First-principles data

Compound	Space group	System	Theory	Remark	Result
rhombohedral dilanthanum triselenide	R-3c	phosphorus incorporated on the selenium sublattice, 16.7% P-doped	WC	-	net spin moment of the cell 1 μB; largest spin moment on one atom 0.620 μB
MgSc3Pd12	P4/mmm	neutral Pd vacancy (site 4 of 5), 32-atom cell, from the pure elements	PBEsol	-	defect formation energy 1.80 eV
orthorhombic ordered Si0.25Ge0.75C	Amm2	-	GFN1-xTB (tight binding)	-	hole mass (harmonic mean over directions) 0.712 m_e; shear modulus (Hill average) 94.40 GPa; Young's modulus (Hill average) 237.5 GPa; energy of mixing from SiC and GeC in the P42/mnm structure -55.81 meV/atom; Poisson's ratio (Hill average) 0.258; Vickers hardness (empirical estimate) 14.25 GPa
tetragonal Cr2NiB2	P4/mbm	-	BLYP	-	density of states within about 0.4 eV of the Fermi level 0.744 states/eV per atom
SrGa4O7	C2/c	Sc substituting for Ga (site 2 of 2), 1 in 8	HSE06	-	substitution energy -3.58 eV
monoclinic TaIrO4(100)	C2/m	11.9-Å-thick slab	r2SCAN	-	surface energy 1.61 J/m2
CdMn2Br6	-	freestanding sheet	PBEsol	-	largest spin moment on one atom 4.490 μB
cubic MgIr2In(110)	Fm-3m	8.9-Å-thick slab	optB88-vdW	-	work function 4.41 eV
γ-TiAl	P4/mmm	Cu substituting for Al, 1 in 16	r2SCAN+rVV10	-	density of states within about 0.4 eV of the Fermi level 0.834 states/eV per atom
tetragonal U2N2Te(101)	I4/mmm	7.3-Å-thick slab	HSE06	doubtful	electron affinity 1.79 eV
Ir5ZnAl4	P4/mmm	(101) surface, 11.7 Å film	PBEsol	-	calculated band gap 0.00 eV
rhombohedral Y4PtZn2Al(11-20)	R-3m	9.9-Å-thick slab	HSE06	-	calculated band gap 0.00 eV